{"formula": "damiaoite (PtIn2)", "case": "substitutional Ta impurity at the In site, site fraction 1/16", "xc": "PBEsol", "density of states within about 0.4 eV of the Fermi level [states/eV per atom]": 0.477}
{"formula": "Y4CuIn", "sg": "P21/m", "xc": "PBEsol", "density of states within about 0.4 eV of the Fermi level [states/eV per atom]": 1.042}
{"formula": "Y7Ga3N2", "sg": "P2/m", "case": "substitutional Sn impurity at the Ga site (16-fold site), site fraction 1/6", "xc": "HSE06", "density of states within about 0.4 eV of the Fermi level [states/eV per atom]": 0.322}
{"formula": "FeCo8", "sg": "C2/m", "xc": "HISS", "remark": "doubtful: the cells may be in different spin or electronic states, so their differences needn't come from the stated change", "density of states within about 0.4 eV of the Fermi level [states/eV per atom]": 0.226, "spin polarisation near the Fermi level [%]": -17.20, "largest spin moment on one atom [μB]": 3.405}
{"formula": "W3Al", "sg": "Pm-3n", "xc": "SCAN", "density of states within about 0.4 eV of the Fermi level [states/eV per atom]": 0.386}
{"formula": "Hf4TaNb3N8", "sg": "Pm", "case": "substitutional W impurity at the Hf site (site 3 of 4), site fraction 1/8", "xc": "HSE06", "density of states within about 0.4 eV of the Fermi level [states/eV per atom]": 0.180}
{"formula": "Hf6Co4Si3Ge3", "sg": "Amm2", "xc": "SOGGA", "density of states within about 0.4 eV of the Fermi level [states/eV per atom]": 0.729, "energy of mixing from Hf3Co2Si3 and Hf3Co2Ge3 in the Cmcm structure [meV/atom]": 2.193}
{"formula": "InCoSb", "sg": "F-43m", "xc": "HSEsol", "density of states within about 0.4 eV of the Fermi level [states/eV per atom]": 0.425}
{"formula": "LaRh3B", "sg": "Pm-3m", "case": "substitutional Al impurity at the B site, Al doping level: 25%", "xc": "r2SCAN", "density of states within about 0.4 eV of the Fermi level [states/eV per atom]": 0.633}
{"formula": "Ti6AlAs2", "sg": "P31m", "case": "neutral Ti-site vacancy (11-fold site), 27-site supercell", "xc": "HISS", "remark": "doubtful: a label or description may not fit the structure that was computed", "density of states within about 0.4 eV of the Fermi level [states/eV per atom]": 0.476}
{"formula": "La2Pt4AlSi3", "sg": "C222", "case": "Ge substituting for Si (4-fold site), 1 in 9", "xc": "PBEsol", "density of states within about 0.4 eV of the Fermi level [states/eV per atom]": 0.539}
{"formula": "stannite Cu2MnSnSe4", "case": "substitutional Pb impurity at the Sn site, site fraction 1/4", "xc": "r²SCAN+rVV10", "density of states within about 0.4 eV of the Fermi level [states/eV per atom]": 0.210, "spin polarisation near the Fermi level [%]": 36.51, "net spin moment of the cell [μB]": 19.11, "largest spin moment on one atom [μB]": 4.370}
{"formula": "Ni4CuAl3", "sg": "P4/mmm", "case": "neutral antisite Ni on the Cu sublattice, 32-site supercell", "xc": "r2SCAN", "density of states within about 0.4 eV of the Fermi level [states/eV per atom]": 0.536}
{"formula": "Nb4Ru", "sg": "P-1", "case": "neutral Nb vacancy (next to 12 Nb and 2 Ru), 35-atom cell", "xc": "PBEsol", "density of states within about 0.4 eV of the Fermi level [states/eV per atom]": 0.863}
{"formula": "YbPb", "sg": "P4/mmm", "case": "neutral Pb-site vacancy, 32-site supercell", "xc": "PBEsol", "remark": "doubtful", "density of states within about 0.4 eV of the Fermi level [states/eV per atom]": 4.826}
{"formula": "YZn6Ga2", "sg": "P4/mmm", "xc": "PBEsol", "density of states within about 0.4 eV of the Fermi level [states/eV per atom]": 0.250}
{"formula": "Ca5GaGe2", "sg": "I4/mcm", "case": "substitutional In impurity at the Ge site, site fraction 1/8", "xc": "r²SCAN+SOC", "density of states within about 0.4 eV of the Fermi level [states/eV per atom]": 0.612}
{"formula": "Sr2Pt3AuSi4", "sg": "P-4m2", "case": "substitutional Hg impurity at the Au site, site fraction 1/4", "xc": "r²SCAN+rVV10", "density of states within about 0.4 eV of the Fermi level [states/eV per atom]": 0.387}
{"formula": "Mg4PdZn2", "sg": "R-3m", "xc": "MS-B86bl", "density of states within about 0.4 eV of the Fermi level [states/eV per atom]": 0.320}
{"formula": "Ba3Pd2PtMn3Ga3", "sg": "Cm", "xc": "TASK", "density of states within about 0.4 eV of the Fermi level [states/eV per atom]": 0.381, "spin polarisation near the Fermi level [%]": 18.41, "largest spin moment on one atom [μB]": 4.187}
{"formula": "CrPtPd6", "sg": "P4/mmm", "case": "neutral Pd-site vacancy (site 2 of 2), 32-site supercell", "xc": "r²SCAN+rVV10", "density of states within about 0.4 eV of the Fermi level [states/eV per atom]": 1.203, "spin polarisation near the Fermi level [%]": 38.79, "largest spin moment on one atom [μB]": 3.472}
{"formula": "VCrB2", "sg": "Amm2", "case": "neutral vanadium-site vacancy, 28-site supercell", "xc": "HSE06", "density of states within about 0.4 eV of the Fermi level [states/eV per atom]": 0.268}
{"formula": "TaSe2", "sg": "P-6m2", "case": "substitutional La impurity at the Ta site (site 2 of 3), site fraction 1/16", "xc": "r²SCAN+D3(BJ)", "remark": "doubtful: the cells may differ in a second way, such as a distortion that only some of them made, so their differences needn't come from the stated change", "density of states within about 0.4 eV of the Fermi level [states/eV per atom]": 0.528}
{"formula": "Pt2In3", "sg": "P-3m1", "case": "substitutional Hf impurity at the In site (6-fold site), site fraction 1/18", "xc": "r²SCAN+rVV10", "density of states within about 0.4 eV of the Fermi level [states/eV per atom]": 0.254}